Computed values

monoclinic SrLaMgTaO6 (space group Pc, #7) / HSE06 / theoretical Eg: 5.83 eV
rhombohedral ZrTe2 (space group R-3m, #166) / r²SCAN+rVV10 / Zr 4d electron count per atom (filled states): 2.8 / Te 5s electron count per atom (filled states): 1.8 / occupied Te 5s band centre relative to EF: -11.04 eV / Te 5p electron count per atom (filled states): 4.4 / occupied Te 5p band centre relative to EF: -2.61 eV
monoclinic BaYAlS4 (space group P2_1/m, #11) / r²SCAN+rVV10 / hole effective mass along b: 0.35 m_e / hole effective mass mh* at 16° to the [101] axis: 4.2 m_e / hole effective mass along [10−1]: 6.4 m_e
Ba2MgAl3Sn4 (space group P-4m2) / r2SCAN / Ba 5d contribution to N(EF) in states per eV per Ba atom: 0.22 / Al 3p contribution to N(EF) in states per eV per Al atom: 0.24 / Sn 5s contribution to N(EF) in states per eV per Sn atom: 0.052 / Sn 5p contribution to N(EF) in states per eV per Sn atom: 0.22
rhombohedral ThUO4 (space group R-3m, #166) / r²SCAN+U / effective density of states in the valence band at 300 K: 6e+20 cm^-3 / ΔE to next VB (same spin): 0.15 eV / ΔE to VB top of opposite spin: 2.35 eV
monoclinic Ba12As5N2 (space group C2/m, #12) / r²SCAN+rVV10 / Ba 5p electron count per atom (filled states): 6.0 / DOS-weighted average of E − E_VBM over occupied Ba 5p states: -14.14 eV / As 4s electron count per atom (filled states): 1.8 / DOS-weighted average of E − E_VBM over occupied As 4s states: -9.85 eV / As 4p electron count per atom (filled states): 4.8 / DOS-weighted average of E − E_VBM over occupied As 4p states: -1.91 eV
Ta2VRu3 (space group Cmmm) / r2SCAN / N(EF): 0.89 per eV per atom
monoclinic Eu2Ta2O7Cl2 (space group C2/m, #12) / r2SCAN / depth of the opposite-spin VBM below the overall VBM: 0.26 eV / E_CBM(opposite spin) − E_CBM: 3.05 eV